Computed values

compound, space group, functional, lattice constant a [Å], lattice constant b [Å], lattice constant c [Å], density [g/cm³], mean distance to the nearest neighbour [Å], mean distance from Si to its 4 nearest neighbours [Å]
orthorhombic Si₂GeO₆, C222, GGA-PBEsol, 5.143, 9.047, 5.670, 2.830, 1.630, 1.618